Computed values

Calculations on IrMn3(0001) (space group #194) (6.0 Å film) with DFT (PBEsol) (remark: doubtful) yield a work function of 5.1 eV.
Calculations on Hf3SnC4 (space group P-43m) with DFT (PBE) yield a hole mass (harmonic mean over directions) of 0.999 m_e, a shear modulus (Hill average) of 44.70 GPa, a Young's modulus (Hill average) of 121.5 GPa, a highest zone-centre vibration of the computed cell of 686.9 cm⁻¹ and an energy of mixing from HfC and SnC in the F-43m structure of 63.15 meV/atom.